r2SCAN meta-GGA gives the (11-20) surface plane of Al<sub>3</sub>RhSc<sub>3</sub>Si<sub>2</sub> in P-62m, #189 a surface energy of 1.57 J/m2.

r2SCAN meta-GGA predicts that PtTc<sub>3</sub> in P6<sub>3</sub>/mmc, #194 has a formation energy of -0.31 eV/atom.

r2SCAN meta-GGA predicts that O<sub>6</sub>OsSr<sub>2</sub>Y in P4/mnc, #128 has a volume of 13.8 Å³/atom.

PBEsol+DMFT at 600 K with a fixed double counting, paramagnetic gives Ir<sub>6</sub>MnRe in P4/mmm, #123 (double counting: fixed, bands: pbesol, kelvin: 600) a paramagnet's gap by DMFT of 0.0 eV, a paramagnet's largest lasting local moment along one axis by DMFT of 3.26 μB and a largest instantaneous local moment along one axis by DMFT of 3.51 μB.

HSE06 hybrid DFT predicts that AcTaO4 in I41/a has a calculated least direct gap of 6.57 eV.

Experiment gives Te (P3121) a cohesive energy of 193 kJ/mol, or 2 eV per atom (atomisation enthalpy at 298 K). AFQMC on cohesion (with the RPA's size correction) predicts that Te (tellurium) in P3<sub>1</sub>21, #152 has a cohesive energy by AFQMC of 2.38 eV per atom and a share of the cohesive energy that comes from correlation of 89 %.

r2SCAN meta-GGA predicts that CdInAsS in R3m has a shear modulus of 23 GPa and a Young's modulus of 62 GPa.

the RPA on formation and cohesion (on r2SCAN's orbitals) predicts that In<sub>2</sub>Pt<sub>3</sub> in P6<sub>3</sub>/mmc, #194 (remark: from fcc In) has a formation energy by the RPA of -0.553 eV per atom.

r2SCAN meta-GGA predicts that MnRuSn4 in I422 has a bulk modulus of 97 GPa.

In the lab, AgF (Fm-3m) shows a band gap of 2.8 eV. HSE06 hybrid DFT gives B3 silver fluoride a calculated band gap of 1.89 eV.

r2SCAN meta-GGA gives ordered Ba0.5Ca0.5ZrO3 in Imm2 a volume of 14.0 Å³/atom.

r2SCAN meta-GGA predicts that the (310) surface plane of N<sub>3</sub>OTi<sub>3</sub> in I-43m, #217 has a work function of 3.77 eV.

r2SCAN meta-GGA predicts that Cu<sub>3</sub>O<sub>5</sub>Sr<sub>2</sub> in Cmmm, #65 has a formation energy of -1.71 eV/atom.

r2SCAN linear response, Monte Carlo gives B<sub>2</sub>Fe<sub>5</sub>Ge in I4/mcm, #140 (transition: Curie) a Curie temperature by linear response of 1262 K.

a photovoltaic cell's simulation (drift-diffusion, with HSE06's gap and AMSET on r2SCAN's bands) predicts that BeCd<sub>4</sub>Te<sub>5</sub> in I-4, #82 has a cell efficiency under the lamp of 30.3 %, a fill factor under the lamp of 78 %, a short-circuit current per watt under the lamp of 463 mA/W and an open-circuit voltage under the lamp of 0.84 V.

r2SCAN meta-GGA predicts that ordered MnSb<sub>0.75</sub>As<sub>0.25</sub> in P-6m2, #187 has a bulk modulus of 54 GPa.

r2SCAN meta-GGA predicts that B<sub>4</sub>DyW in Pbam, #55 has a volume of 10.6 Å³/atom.

Experimentally, FeTi (Pm-3m) has a density of 6.5 g/cm³ (298 K, as-cast). r2SCAN meta-GGA gives B2 FeTi a density of 6.79 g/cm³, an energy above competing phases of -49 meV/atom, a cohesive energy of 4.90 eV/atom and a states at Fermi level of 0.19 per eV per atom.

diffusion Monte Carlo on cohesion (with LDA's fixed nodes, against r2SCAN) predicts that Ca2P2S6 in P21/c has a correction by diffusion Monte Carlo to the cohesive energy of -0.07 eV per atom.

r2SCAN meta-GGA gives Y3NiGaS7 in P63 a volume of 20.4 Å³/atom.

AFQMC on cohesion (against r2SCAN) predicts that AgAl<sub>3</sub>As<sub>2</sub>Se<sub>2</sub> in P-4m2, #115 has a correction by AFQMC to the cohesive energy of 0.05 eV per atom.

r2SCAN+U predicts that CuF<sub>6</sub>Sr<sub>2</sub> in Cmce, #64 (remark: the magnetic order is undecided) has a largest atomic moment of 0.79 μB, a magnetisation of 0.10 T and a lead of parallel spins over the best other order of 0.0 meV per magnetic atom.

r2SCAN meta-GGA predicts that CsO<sub>2</sub>Sb in C2/c, #15 has a density of 4.94 g/cm³, an energy above competing phases of -37 meV/atom and a cohesive energy of 3.84 eV/atom.

r2SCAN+U predicts that LiFeOF2 in C2/c has a shear modulus of 34 GPa and a Young's modulus of 91 GPa.